First-principles data

1. NbS3-HP [P21/m, no. 11], (100) slab, half a layer of S termination above S: r²SCAN+rVV10 vacuum work function 4.72 eV
2. AsLa4Se3 [I4/mmm, no. 139], (001) slab, La2AsSe termination above La2Se2: r²SCAN+rVV10 vacuum work function 2.66 eV